Formula	Case	Theory	Remark	Total integrated IR intensity of their stretching bands after the step (out-of-plane polarization) [km/mol]
otherwise H-covered Si(110)	cell's unreacted Si-H bonds (9, held in place) around the step SbH3(g) → SbH2* + H* (at two bonded surface atoms (bare Si and bare Si)), 1.3 nm² cell	PBEsol Born charges	not checked against measurements; the product may have lower forms; rough, from few k-points	50